Calculated properties

* theta-Al2O3 [C2/m], vacancy of O next to interstitial H, charge 0, spin 1/2, on the O site with 3 Al at a mean 1.79 Å, about Cs symmetry, nucleus: O with 3 Al at 1.76 to 1.87 Å, 3.07 Å from the atom with the most spin: HSE06 (remark: this charge is never the stable one) isotropic ¹⁷O hyperfine coupling a -14.7 MHz, axial ¹⁷O hyperfine coupling b (A∥ = a + 2b) -2.26 MHz, quadrupole coupling eQVzz/h of ¹⁷O 3.12 MHz, field-gradient asymmetry η 0.20, net spin on the atom (in its Voronoi cell) 0.025 electrons, net s spin on the atom (in its PAW sphere) 0.002 electrons
* monoclinic zirconia, Co substitutional on Zr (Co$_{\mathrm{Zr}}$), charge +2, spin 5/2, about C1 symmetry, nucleus: O with 1 Co at 2.18 Å and 2 Zr at 2.25 to 2.30 Å, 2.18 Å from the atom with the most spin: DD-PBE0 on HSE06 geometries (remark: a lower, rearranged state exists; the ground state is unsure) isotropic ¹⁷O hyperfine coupling a -19.3 MHz, axial ¹⁷O hyperfine coupling b (A∥ = a + 2b) -23.8 MHz, quadrupole coupling eQVzz/h of ¹⁷O -14.0 MHz, net spin on the atom (in its Voronoi cell) 0.973 electrons
* baddeleyite-type hafnium oxide, N–Cu defect pair (N$_{\mathrm{O}}$–Cu$_{\mathrm{i}}$), charge -1, spin 1/2, on the O site with 4 Hf at a mean 2.20 Å, about C1 symmetry, nucleus: O with 4 Hf at 2.06 to 2.34 Å and 1 Cu at 2.24 Å, 2.24 Å from the atom with the most spin: PBEsol on HSE06 geometries (remark: this charge is never the stable one) isotropic ¹⁷O hyperfine coupling a -39.4 MHz, axial ¹⁷O hyperfine coupling b (A∥ = a + 2b) -9.62 MHz, quadrupole coupling eQVzz/h of ¹⁷O 1.23 MHz, net spin on the atom (in its Voronoi cell) 0.072 electrons